Calculated properties

orthorhombic TiSi<sub>2</sub> (Cmcm), Si-site Fe, lowest-energy inequivalent site
functional: DFT-r2SCAN
QTAIM atomic charge q(Fe): -0.11 e
magnetic moment on the Fe atom: 2.61 μ_B
relaxation volume ΔV<sub>rel</sub>: 1.2 Å³
shortest iron-silicon distance: 2.45 Å
shortest iron-titanium distance: 2.60 Å

β-Si3N4(0001) with 6.0 NH2 and 6.0 NH per nm², reaction N-H* + VOCl3 → N-VOCl2* + HCl (first ligand exchange), 1.50 nm² cell
functional: rev-vdW-DF2//r2SCAN+rVV10
remark: not checked against measurements
reactant adsorption energy (negative if bound): -0.86 eV
reaction energy ΔE, separated reactants → separated products: -0.35 eV
energy change from separated reactants to products still adsorbed on the surface: -0.73 eV
desorption energy of the volatile product: 0.38 eV

gaseous SnCl2I2, name: dichlorodiiodotin
functional: binary-encounter-Bethe (BEB) theory on G0W0 levels//ωB97X-D3(BJ)
remark: not checked against measurements
total electron impact ionisation cross-section at 100 eV: 19.0 Å²
total electron impact ionisation cross-section at 200 eV: 14.0 Å²
total electron impact ionisation cross-section at 500 eV: 7.73 Å²
total electron impact ionisation cross-section at 1000 eV: 4.57 Å²

wurtzite AlN, Al-site vanadium, charge 0, spin 1, about C3v symmetry, nucleus: N with 3 Al at 1.88 Å and 1 V at 2.01 Å, 2.01 Å from the atom with the most spin
functional: PBEsol on HSE06 geometries
isotropic hyperfine parameter A<sub>iso</sub> of ¹⁴N: -3.11 MHz
dipolar hyperfine coupling T of ¹⁴N (A∥ = A<sub>iso</sub> + 2T): -0.49 MHz
C<sub>Q</sub>(¹⁴N): 0.12 MHz
spin-up minus spin-down electron count in the atom's Voronoi cell: 0.035 electrons

diamond-cubic Ge, substitutional N dopant next to the O interstitial, at the measured lattice, charge 0, spin 1/2, about C1 symmetry, nucleus: Ge with 4 Ge at 2.45 Å, 6.17 Å from the atom with the most spin
functional: DFT-HSE06
spin-up minus spin-down electron count in the atom's Voronoi cell: 0.020 electrons
atomic s spin population ρ<sub>s</sub> (PAW sphere): 0.003 electrons
net p-electron spin within the atom's projector augmented-wave sphere: 0.009 electrons

C<sub>2</sub>H<sub>4</sub> adsorbate on the clean (111) surface of aluminum, molecularly adsorbed at 0.91 per nm²
functional: r2SCAN+rVV10
deformation energy of the substrate: 0.31 eV
ΔE<sub>def</sub> of the adsorbate: 2.31 eV
ΔE<sub>int</sub> of the deformed adsorbate and slab: -3.06 eV
nonlocal correlation contribution to the adsorption energy (dispersion): -0.16 eV
zero-point energy change upon adsorption (ΔZPE): 0.01 eV
highest adsorbate harmonic frequency: 3070 cm-1

gas-phase conversion of TaI<sub>5</sub> to TaBrI<sub>4</sub> via protonolysis by HBr with release of HI
functional: ωB97X-D3(BJ)
r(Ta–I) of the reacting bond in the first reactant: 2.61 Å
Ta-I Mayer BO (reacting bond, reactant 1): 1.26
net charge on the Ta atom in reactant 1 by Hirshfeld partitioning: 0.34 e
H–Br interatomic distance for the bond undergoing reaction in the second reactant: 1.42 Å
BO_Mayer(H–Br) of the reacting bond in reactant 2: 0.99

Cl<sub>2</sub> adsorbed on amine-functionalized monoclinic HfO<sub>2</sub>(001) with bridging NH<sub>2</sub> and bridging OH at 3.8 and 3.8 per nm², respectively, molecularly adsorbed at 0.95 per nm²
functional: r2SCAN+rVV10
remark: the surface is metastable, as it has a lower form; at best metastable, as a reacted form is lower in r2SCAN+rVV10; a bond of the surface opens
min. d(Cl–Hf), adsorbate Cl to surface Hf: 2.69 Å
min. d(Cl–N), adsorbate Cl to surface N: 2.09 Å
shortest N-H···Cl hydrogen bond length, from surface H to acceptor Cl: 2.58 Å
largest Cl-Cl bond length change upon adsorption: 0.326 Å

one N2 molecule on free-standing monolayer h-BN with a 16-atom hole (four rings, fused as in pyrene) whose 10 rim atoms each carry one H, the relaxed defect's two sides differ, and one is called the upper
functional: HSE06-D3(BJ) on r2SCAN+rVV10 geometries
remark: r2SCAN+rVV10 missed its lab check on the few such cases measured
upper-side physisorption energy E<sub>ads</sub>, negative for binding: -0.116 eV

a shorted capacitor of polar (Pca21) Hf0.5Zr0.5O2 (001) between Ti-ended TiN(111) electrodes, 8 cation planes thick, ordered alloy, rock-salt TiN strained to fit the film, abrupt single-domain model, polarization counted from cubic fluorite, with Ru in place of the metal of the electrode's first plane at its top interface, at the top electrode
functional: PBEsol on r2SCAN+rVV10 geometries
remark: the same calculation in r2SCAN+rVV10 missed its lab check; includes any change in the interface's bonding
change in electron Schottky barrier height on polarization reversal (P away from minus toward the electrode): -1.24 eV

niobium adatom on molybdenum (211)
functional: r2SCAN+rVV10
remark: the slab's magnetism may be an artefact
adatom–surface-atom exchange energy: -0.062 eV

amorphous In2O3, O atom (bonded to 4 In; 2.66 Å from the defect) at an O vacancy (charge 0; the missing O was bonded to 4 In; nearest metals In at 1.8 Å, In at 1.9 Å, In at 2.2 Å, In at 2.9 Å and In at 3.5 Å)
functional: HSE06 on r2SCAN geometries
remark: such values missed their lab check; a learned potential made the glass; it may ionize in a larger cell; the sign means little, as η is near 1
¹⁷O quadrupole coupling constant (C_Q): 2.38 MHz

amorphous GaZnO_x (Ga/Zn = 1/1), O atom (bonded to 2 Ga and 1 Zn; 2.75 Å from the defect) at interstitial H (charge -1; as a hydroxyl; nearest metals Ga at 2.5 Å, Zn at 2.6 Å, Zn at 2.7 Å, Ga at 2.7 Å and Ga at 3.6 Å)
functional: DFT-r2SCAN
remark: not checked against measurements; a learned potential made the glass; metals trap two of the electrons; includes a lasting rearrangement of the glass; without the cell's charged background, about 0.2 eV higher per unit of positive charge; with the core hole its sign may differ
initial-state O 1s core-level binding energy shift relative to the O average in the defect-free film: 0.05 eV
defect-induced initial-state shift in the O 1s binding energy of the same atom: -0.06 eV

H<sub>2</sub>* → 2 H* on Al/Ni-terminated NiAl(110) with 8.5 CH<sub>3</sub> per nm² preadsorbed, in-plane cell area 0.94 nm²
functional: rev-vdW-DF2
remark: not checked against measurements
ΔE of reaction with adsorbates at infinite separation: -0.34 eV

OH-terminated SiO<sub>2</sub>(101) (α-cristobalite, single silanols, 4.9 OH nm⁻²), etch step (*O)3Si(NH2) + HCl(g) → (*O)2SiCl(NH2) + *OH (HCl breaking the Si-O back bond), simulation cell of 1.63 nm²
functional: RPBE//r2SCAN+rVV10
remark: r2SCAN+rVV10 missed its lab check on barriers; a higher saddle may lie on the way; a proton is already shared or passed in the adsorbed state
ΔE‡ relative to the adsorbed reactants: 2.08 eV
largest energy rise from any state to a later one on the reaction profile (overall barrier): 2.16 eV

Ga(CH<sub>3</sub>)<sub>3</sub>···O pre-reaction complex for gas-phase abstraction leading to Ga(CH<sub>2</sub>)(CH<sub>3</sub>)<sub>2</sub> + OH, in the S = 1 spin state
functional: ωB97X-D3(BJ)
S − ΣS(free reactants) at 298 K, 1 bar: -97.7 J/(mol K)
r_Ga–O (extra reactant–reactant bond): 1.83 Å
Ga-O MBO (additional reactant–reactant bond): 1.01
Σq_Hirshfeld (atoms of reactant 1): 0.31 e
excess of spin-up over spin-down electrons on the first reactant's atoms: 1.02